Simulation summary

Crystal & Space group & Method & Remark & Magnetization M [μB per atom] \\
\hline
PbW17V4TaAs & I4mm & r2SCAN meta-GGA & - & 0.00 \\
β-PbO & Pbcm & r2SCAN meta-GGA & - & 0.00 \\
Mg2Si5C5O4 & P3m1 & r2SCAN+rVV10 & - & 0.00 \\
Ta7WGe16 & P222 & r2SCAN meta-GGA & - & 0.00 \\
Ti4HfN5 & C2/m & r2SCAN meta-GGA & - & 0.00 \\
Pd2RuCo3 & P-3m1 & r2SCAN meta-GGA & the magnetic order is undecided & 0.00 \\
MoLiO2 & R-3m & r2SCAN+U & - & 0.00 \\
W4Mn2K3Cs9O24 & P-3m1 & r2SCAN+U & the magnetic order is undecided & 0.05 \\
CdIn2Te4 & I-42m & r2SCAN+rVV10 & - & 0.00 \\
V4Sr7KO16TeI & Cm & r2SCAN meta-GGA & - & 0.00 \\
Mn10AlSi9N20 & P1 & r2SCAN meta-GGA & - & 0.01 \\
Ge5SiAs4 & C2/m & r2SCAN meta-GGA & - & 0.00 \\
GaInNa2Se4 & P2/m & r2SCAN meta-GGA & - & 0.00 \\
SnPd6La & Fm-3m & DFT-LDA & - & 0.00 \\
AlSbO4 & P-421m & r2SCAN+rVV10 & - & 0.00 \\
HgBe4Po3Te2 & P1 & r2SCAN meta-GGA & - & 0.00 \\
Zr4CN3 & P63/mmc & r2SCAN meta-GGA & - & 0.00 \\
MnGd2N3 & Immm & r2SCAN meta-GGA & - & 0.00 \\
ScLaSeS2 & Pnma & HSE06 hybrid DFT & - & 0.00 \\
In2Pt2YLi3 & P-4m2 & GGA-PBEsol & - & 0.00 \\
BaZnGaO & P4/nmm & r2SCAN meta-GGA & - & 0.00 \\
BaSr2Be2O3TeSe & R3 & HSE06 hybrid DFT & - & 0.00 \\
ZrPdO4 & Cmmm & r2SCAN meta-GGA & - & 0.00 \\
GdSBr & Pmmn & r2SCAN+rVV10 & - & 0.00 \\